a vacuum-separated ZrO2 (-111) slab containing 6 cation layers and constructed from the monoclinic structure (space group P21/c) (with 2 H2O taken up on each face, doped with 1 Ti for Zr per 44 Å² cell, dopants in the outermost cation layer) was studied in PBEsol on r²SCAN+rVV10 geometries (remark: the same calculation in r2SCAN+rVV10 missed its lab check), where its Ti segregation energy relative to the film centre (negative if favourable) equals -0.133 eV per Ti.
a vacuum-separated HfO2 (001) slab containing 6 cation layers and constructed from the monoclinic structure (space group P21/c) (1 Ti (on Hf) per 53 Å² 2×1 cell, clean faces, dopants in the first cation layer) was studied in r²SCAN on r²SCAN+rVV10 geometries (remark: the same calculation in r2SCAN+rVV10 missed its lab check; includes a lasting rearrangement of the host), where its Ti segregation energy relative to the film centre (negative if favourable) equals -0.865 eV per Ti.